First-principles data

Formula & Case & Functional & Remark & Stretching force constant between iron and each of its 4 nearest oxygen atoms [eV/Å²] & k_stretch(Fe–O) for the 5th–6th nearest O [eV/Å²] & Stretching force constant between iron and each of its 2 nearest aluminum atoms [eV/Å²] \\
\hline
corundum (alumina) & Fe interstitial, net charge: +3, unpaired electrons: 1 & DFT (PBEsol) & sensitive to a small gap between the defect's levels & 10.8 & 10.9 & 9.9 \\